DFT results

Formula	Space group	System	Theory	Remark	Result
a-In–Ga–Zn–O with cation ratio In:Ga:Zn = 2:1:2	-	O atom (neighbours Zn at 1.93 Å (which has 4 O), Zn at 2.02 Å (4 O), Zn at 2.05 Å (4 O), In at 2.26 Å (5 O); 3.93 Å from the defect) at an O vacancy holding one H (charge -1; as H on metal; the missing O was bonded to 3 In and 1 Ga; nearest metals Ga at 1.6 Å, In at 2.2 Å, In at 2.4 Å, In at 2.5 Å and Ga at 3.4 Å)	r2SCAN ΔSCF	not checked against measurements; a learned potential made the glass; the structure isn't a minimum in HSE06; it may ionize in a larger cell; metals trap two of the electrons, and in HSE06 such forms are almost never as stable as charge +1; without the cell's charged background, about 0.2 eV higher per unit of positive charge	E_B(O 1s) − ⟨E_B(O 1s, defect-free film)⟩ -0.78 eV
InGaZnO4	P2/m	interstitial H, Ga and Zn ordered in rows, charge +1, atom: O with 1 H at 0.97 Å, 1 Ga at 1.94 Å and 2 Zn at 2.08 to 2.09 Å, 1.0 Å from the defect	HSE06 ΔSCF on r2SCAN geometries	such values missed their lab check	oxygen 1s core-electron binding energy minus its value at the same site in the defect-free lattice 2.36 eV; ΔE_B(O 1s) relative to the perfect-crystal O site average 2.43 eV
a-In–Ga–Zn–O with cation ratio In:Ga:Zn = 4:2:3	-	O atom (neighbours Zn at 1.80 Å (which has 3 O), In at 2.07 Å (6 O), In at 2.14 Å (6 O)), melt-quench model no. 1, without defects	LAK ΔSCF on r2SCAN geometries	not checked against measurements; a learned potential made the glass	E_B(O 1s) − ⟨E_B(O 1s, defect-free film)⟩ 0.18 eV
Al2O3 on (001) silicon	-	O atom (bonded to 1 Si at 1.61 Å and 1 Al at 1.74 Å with an angle of 168°; 3.3 Å from the defect's centre; 1.2 Å into the amorphous Al2O3 from the interface) at a Si dangling bond (backed by three Si) (charge 0; spin moment 1 μB; 0.6 Å into the Si from the interface) in a stack	PBEsol ΔSCF on HSE06 geometries	atoms' shifts narrowly missed their lab check; one small model of the interface; the mean of any spin-split line	O 1s binding energy shift with respect to the same atom without the defect -0.04 eV
wurtzite zinc monoxide	-	complex of gallium at the zinc position and sodium at the zinc position (Ga_Zn–Na_Zn), charge 0, atom: O with 1 Ga at 1.83 Å, 2 Zn at 1.97 to 1.98 Å and 1 Na at 2.21 Å, 1.8 Å from the defect	PBEsol ΔSCF on r2SCAN geometries	such values missed their lab check	O 1s BE shift vs. pristine crystal 0.09 eV
GaN(0001) with an overlayer of Al2O3	-	O atom (bonded to 3 Al at 1.75 to 2.05 Å; 2.9 Å from the defect's centre; 5.1 Å into the amorphous Al2O3 from the interface at the Ga face (0001) of GaN) at an O vacancy (charge 0; 3.6 Å into the amorphous Al2O3 from the interface at the Ga face (0001) of GaN) in a stack	r2SCAN ΔSCF on HSE06 geometries	atoms' shifts narrowly missed their lab check; one small model of the interface; the glass has partly ordered	O 1s binding energy shift with respect to the same atom without the defect -0.37 eV
α-Al2O3	R-3c	F on O's site next to Mg on Al's site, charge 0, atom: O with 3 Al at 1.81 to 1.94 Å and 1 Mg at 1.93 Å, 1.9 Å from the defect	HSE06 ΔSCF on r2SCAN geometries	such values missed their lab check	O 1s BE shift vs. pristine crystal -0.50 eV
clean (110)-oriented RuAl surface	-	O atom (in C8H10O2Ru; bonded to C, and to Ru of the surface; one of 2 alike) of reacted tricarbonyl(2,3-dimethylbutadiene)ruthenium (split into C8H10O2Ru (on Al and Ru) and CO (on Ru)), coverage 1.00 × 10¹⁴ cm⁻²	PBEsol ΔSCF on r2SCAN+rVV10 geometries	not checked against measurements; other products may be lower	work-function-corrected O 1s binding-energy shift (φ of the adsorbate-free surface added) relative to C-bound O in the free Ru(dmbd)(CO)3 molecule -3.49 eV
Hf0.5Zr0.5O2/SiO2/(001) Si heterostructure	-	O atom (bonded to 1 Zr at 2.01 Å and 2 Hf at 2.05 to 2.21 Å; 4.6 Å into the amorphous Hf0.5Zr0.5O2 from the SiO2/Hf0.5Zr0.5O2 interface nearest the channel's upper face) in a stack	r2SCAN ΔSCF on HSE06 geometries	atoms' shifts narrowly missed their lab check; one small model of the interface; a final state kept from drawing electrons into an empty level; includes this model's interface dipole	O 1s photoelectron peak shift in binding energy, zeroed at the mean line within the amorphous SiO2 film on the channel's upper side -1.18 eV
a-In–Ga–Zn–O with cation ratio In:Ga:Zn = 1:3:2	-	O atom (neighbours Ga at 1.88 Å (which has 3 O), Ga at 1.96 Å (4 O), In at 2.24 Å (6 O), In at 2.43 Å (6 O); 2.19 Å from the defect) at an O vacancy holding one H (charge +1; as H on metal; the missing O was bonded to 2 Ga and 1 Zn; nearest metals Ga at 1.7 Å, Zn at 1.9 Å, Ga at 2.1 Å, Ga at 2.9 Å and In at 3.5 Å)	r2SCAN ΔSCF	not checked against measurements; a learned potential made the glass; without the cell's charged background, about 0.2 eV higher per unit of positive charge	E_B(O 1s) − ⟨E_B(O 1s, defect-free film)⟩ 0.56 eV
amorphous In-Ga oxide (In:Ga = 2:1)	-	O atom (of a hydroxyl; neighbours Ga at 1.97 Å (which has 4 O), In at 2.32 Å (4 O), In at 2.41 Å (6 O); H at 1.006 Å; 1.01 Å from the defect) at interstitial H (charge -1; as a hydroxyl; nearest metals Ga at 2.4 Å, In at 2.4 Å, Ga at 2.4 Å, In at 2.7 Å and Ga at 2.7 Å)	r2SCAN ΔSCF	a learned potential made the glass; the structure isn't a minimum in HSE06; metals trap two of the electrons, and in HSE06 such forms are almost never as stable as charge +1; without the cell's charged background, about 0.2 eV higher per unit of positive charge	E_B(O 1s) − ⟨E_B(O 1s, defect-free film)⟩ 2.01 eV
pair of Ru(0001) electrodes separated by amorphous HfO2	-	O atom (bonded to 3 Hf at 2.04 to 2.23 Å; 5.2 Å into the amorphous HfO2 from the electrode's outer plane) in a stack	LAK ΔSCF on r2SCAN geometries	atoms' shifts narrowly missed their lab check; one small model of the interface; the stack has a lower, rebuilt form; the shift's zero is unsure by a few tenths of an eV	core-level shift (CLS) of O 1s from its mean binding energy in amorphous HfO2 between 3 and 5.5 Å from the metal -0.28 eV
amorphous ternary oxide containing gallium and zinc in a mole ratio of 1 to 1	-	O atom (of a hydroxyl; neighbours Zn at 1.97 Å (which has 4 O), Zn at 1.98 Å (4 O), Zn at 2.26 Å (4 O); H at 0.973 Å; 0.97 Å from the defect) at interstitial H (charge -1; as a hydroxyl; nearest metals Zn at 2.5 Å, Ga at 2.6 Å, Zn at 2.6 Å, Zn at 2.6 Å and Zn at 2.6 Å)	r2SCAN ΔSCF	a learned potential made the glass; it may ionize in a larger cell; metals trap two of the electrons, and in HSE06 such forms are almost never as stable as charge +1; includes a lasting rearrangement of the glass; without the cell's charged background, about 0.2 eV higher per unit of positive charge	E_B(O 1s) − ⟨E_B(O 1s, defect-free film)⟩ 1.22 eV
tetragonal SrTiO3	I4/mcm	vacancy of O, charge +2, on the O site with 2 Ti at 1.96 Å and 4 Sr at 2.76 Å, atom: O with 2 Ti at 1.93 to 2.00 Å and 4 Sr at 2.67 to 2.98 Å, 2.6 Å from the defect	r2SCAN ΔSCF	such values missed their lab check	oxygen 1s core-electron binding energy minus its value at the same site in the defect-free lattice 0.12 eV; ΔE_B(O 1s) relative to the perfect-crystal O site average 0.12 eV; initial-state contribution to the O 1s core-level shift relative to the same site in the perfect crystal 0.14 eV; ΔE_B(O 1s) due to final-state effects (vs. the same site in the pristine host) -0.02 eV
a-In–Ga–Zn–O with cation ratio In:Ga:Zn = 1:1:2	-	random atom, without defects	r2SCAN ΔSCF	not checked against measurements; a learned potential made the glass	O 1s core-level shift (CLS) averaged over 48 sites and referenced to the mean O binding energy in the defect-free film -0.04 eV; XPS binding-energy shift of O 1s from the oxygen average in the defect-free film (lowest value among 48 sites) -0.95 eV; maximum ΔE_B(O 1s) over 48 sites, referenced to the mean for O in the defect-free film 1.47 eV; O 1s ΔBE spread (1σ over 48 sites) 0.43 eV; average O 1s binding energy of the 4 sites bonded to 2 Ga and 1 Zn minus the average for O in the defect-free film 0.31 eV; average O 1s binding energy of the 4 sites bonded to 1 Ga and 2 Zn minus the average for O in the defect-free film -0.18 eV
monoclinic HfO2	P21/c	vacancy of Hf next to interstitial H, charge -3, atom: O with 3 Hf at 2.03 to 2.15 Å, 2.4 Å from the defect	PBEsol ΔSCF on r2SCAN geometries	such values missed their lab check	oxygen 1s core-electron binding energy minus its value at the same site in the defect-free lattice -1.33 eV; ΔE_B(O 1s) relative to the perfect-crystal O site average -1.09 eV